DFT results

Compound, System, Functional, Remark, Result
bare Ru(0001), "reaction [C4H9S]* + TiCl4 → Cl* + [C4H9S]TiCl3 at a full inhibitor layer of butanethiol (bound by BuSH → C4H9S* + ½ H2; 5.7 per nm²), less one molecule per cell,, 1.57 nm² cell, gas at 10 Pa", transition-state theory on rev-vdW-DF2//r2SCAN+rVV10, "not checked against measurements; each molecule is taken to wait as the bound ion; from a constrained structure, not a true saddle; the adsorbed precursor is ionized, so this holds only at about one per cell; the products lie above the transition state; the top may be a constrained point on the way into the layer; with estimated vibrations", "common logarithm of the forward reaction rate coefficient (per second, from the adsorbed state) at 250 °C 3.6"
"β-Si3N4(0001) with 6.0 OH and 6.0 NH per nm², carrying the product of O-H* + Ru(tmm)(CO)3 → O-Ru(CO)3(tmm·H)*", "reaction Ru(CO)3(tmm·H)* + H2 → RuH(CO)3* + tmm·H2, 1.50 nm² cell, gas at 10 Pa", transition-state theory on optB88-vdW//r2SCAN+rVV10, not checked against measurements; the slab has a lower form; with estimated vibrations, "common logarithm of the forward reaction rate coefficient (per second, from the adsorbed state) at 250 °C -1.2"
Mo(110) (clean surface), "reaction SiH2(NEt2)2 → C8H21N2Si* + H* (by C-H scission; SiH2(NEt2)2 = bis(diethylamino)silane), A = 1.12 nm², P = 10 Pa", transition-state theory on optB88-vdW//r2SCAN+rVV10, r2SCAN+rVV10 missed its lab check on sticking probabilities; crowded by its periodic images; with estimated vibrations, "common logarithm of the forward reaction rate coefficient (per second, from the adsorbed state) at 250 °C 6.7"
amorphous SiO2 with 4.1 OH per nm², "reaction O-[C4H12NSi]* + MoOCl4 → O-MoCl4(O[C4H12NSi])* at a full inhibitor layer of bis(dimethylamino)dimethylsilane (bound by SiMe2(NMe2)2 + H* → SiC4H12N* + C2H7N; 2.1 per nm²), less one molecule per cell,, 1.45 nm² cell, gas at 10 Pa", transition-state theory on optB88-vdW//r2SCAN+rVV10, "not checked against measurements; one patch of a glass that a learned potential made; the adsorbed precursor is ionized, so this holds only at about one per cell; the reference layer relaxed to a lower form; the slab has a lower form; with estimated vibrations", "common logarithm of the forward reaction rate coefficient (per second, from the adsorbed state) at 400 °C -4.1"
bare W(110), "reaction Mo(CO)6 → Mo(CO)5* + CO* at a full inhibitor layer of N,N-dimethylaniline (bound by PhNMe2 → C8H10N* + ½ H2; 2.0 per nm²), less one molecule per cell,, 1.48 nm² cell, gas at 10 Pa", transition-state theory on rev-vdW-DF2//r2SCAN+rVV10, "not checked against measurements; from a constrained structure, not a true saddle; other bonds change too; with estimated vibrations", "common logarithm of the forward reaction rate coefficient (per second, from the adsorbed state) at 250 °C 12.5"
amorphous HfO2 surface bearing 6.7 OH groups per nm², "reaction [CH3O3S]* + HfCl4 → Cl* + [CH3O3S]HfCl3* at a full inhibitor layer of methanesulfonic acid (bound by MeSO3H + OH* → CH3SO3* + H2O; 4.2 per nm²), less one molecule per cell,, A = 1.19 nm², P = 10 Pa", transition-state theory on optB88-vdW//r2SCAN+rVV10, not checked against measurements; one patch of a glass that a learned potential made; other bonds change too; the reference layer relaxed to a lower form; with estimated vibrations, "common logarithm of the forward reaction rate coefficient (per second, from the adsorbed state) at 250 °C 5.2"
Co(0001) (clean surface), "reaction Hf(NMe2)4 → Hf(NMe2)3* + NMe2* (Hf(NMe2)4 = tetrakis(dimethylamido)hafnium) at a full inhibitor layer of acetylacetone (enol) (bound by Hacac → C5H7O2* + ½ H2; 2.7 per nm²), A = 1.47 nm², P = 10 Pa", transition-state theory on rev-vdW-DF2//r2SCAN+rVV10, "not checked against measurements; a structure isn't fully relaxed; from a constrained structure, not a true saddle; with estimated vibrations", "common logarithm of the forward reaction rate coefficient (per second, from the adsorbed state) at 250 °C -26.4"
amorphous Ta2O5 surface bearing 4.7 OH groups per nm², "reaction C5H13O2Si* + H2O → C5H14O3Si + H* at a full inhibitor layer of trimethoxy(propyl)silane (bound by Si(nPr)(OMe)3 + H* → SiC5H13O2* + CH4O; 1.6 per nm²), A = 1.27 nm², P = 10 Pa", transition-state theory on HSE06-D3(BJ)//r2SCAN+rVV10, r2SCAN+rVV10 missed its lab check on layers' densities and losses; one patch of a glass that a learned potential made; other bonds change too; the slab has a lower form; with estimated vibrations, "common logarithm of the forward reaction rate coefficient (per second, from the adsorbed state) at 250 °C -12.7"